At the LDA level, Cu2SnPAs [P4mm] (remark: doubtful) shows an electronic density of states near the Fermi level (within about 0.2 eV) of 0.336 states/eV per atom.
According to revPBE, orthorhombic LuInSn [No. 74] (lattice fixed to that of LuAlSn) has an electronic density of states near the Fermi level (within about 0.2 eV) of 0.431 states/eV per atom.
According to SCAN, Mn2Sb2O5 [P-3m1] (remark: doubtful) has an electronic density of states near the Fermi level (within about 0.2 eV) of 0.050 states/eV per atom and a spin polarization ratio near the Fermi energy of 83.37 %.
According to optB88-vdW, 1T-platinum diselenide (remark: doubtful: it relaxed to a cell whose proportions differ from the given one's by over 8%) has an electronic density of states near the Fermi level (within about 0.2 eV) of 0.155 states/eV per atom, an avg. Fermi velocity v_F of 3.412 10⁵ m/s, a G_VRH of 27.05 GPa, an E_Hill of 67.01 GPa, an elastic tensor component C11 of 157.0 GPa and an elastic tensor component C12 of 50.01 GPa.
According to r2SCAN, orthorhombic ZrNiSi2 [No. 31] ((001) plane strained biaxially by +1.6%, remaining dimensions unchanged) has an electronic density of states near the Fermi level (within about 0.2 eV) of 0.265 states/eV per atom.
At the LDA level, Fe2CoPd2 [I4mm] shows an electronic density of states near the Fermi level (within about 0.2 eV) of 0.819 states/eV per atom, a spin polarization ratio near the Fermi energy of -37.71 % and a largest local magnetic moment (spin contribution) of 2.728 Bohr magnetons.
At the PBE level, TaNbN2 [P3m1] shows an electronic density of states near the Fermi level (within about 0.2 eV) of 0.252 states/eV per atom and an avg. Fermi velocity v_F of 3.248 10⁵ m/s.
At the revPBE level, tetragonal PbSnNb2O6 [No. 123] (biaxially strained by +2.4% in the (100) plane) shows an electronic density of states near the Fermi level (within about 0.2 eV) of 0.432 states/eV per atom.
At the PBE level, trigonal MoSn2S2Se4 [No. 164] (P = 1.5 GPa) shows an electronic density of states near the Fermi level (within about 0.2 eV) of 0.205 states/eV per atom.
According to PW91, hexagonal Ba3N [No. 193] (-1% [0001] uniaxial strain) has an electronic density of states near the Fermi level (within about 0.2 eV) of 0.769 states/eV per atom.
According to PBEsol, Nb2W5 [C2/m] (-1% uniaxial strain along [100]) has an electronic density of states near the Fermi level (within about 0.2 eV) of 0.420 states/eV per atom, a strain-induced change in total energy of 1.611 meV/atom and a longitudinal stress in uniaxial tension (+) or compression (−) of -3.211 GPa.
At the LDA level, Sr2SnNbO6 [P4/mmm] (at 9 GPa) shows an electronic density of states near the Fermi level (within about 0.2 eV) of 0.314 states/eV per atom.
At the GFN1-xTB (tight binding) level, rhombohedral SnSi4C3Ge2 [No. 160] (P = 1.5 GPa) shows an electronic density of states near the Fermi level (within about 0.2 eV) of 0.125 states/eV per atom.
At the r2SCAN level, orthorhombic Re3B [No. 63] (P = 15 GPa) shows an electronic density of states near the Fermi level (within about 0.2 eV) of 0.515 states/eV per atom.
As measured, unstrained Fe0.5Ni0.5 (alloy, Fm-3m) has an ordered moment of 2.54 μB (single crystal, for Fe, 300 K, disordered, neutron scattering). According to LDA (VWN), tetrataenite (FeNi) (biaxially strained by -1% in the (001) plane) has an electronic density of states near the Fermi level (within about 0.2 eV) of 0.713 states/eV per atom, an avg. Fermi velocity v_F of 4.167 10⁵ m/s, a spin polarization ratio near the Fermi energy of -15.79 % and a largest local magnetic moment (spin contribution) of 2.424 Bohr magnetons.
According to rev-vdW-DF2, hexagonal TiTaSi2 [No. 187] (+3.38% [11-20]/[0001] shear strain) has an electronic density of states near the Fermi level (within about 0.2 eV) of 0.449 states/eV per atom, an avg. Fermi velocity v_F of 6.195 10⁵ m/s, a strain-induced change in total energy of 6.347 meV/atom and a τ_shear of 3.867 GPa.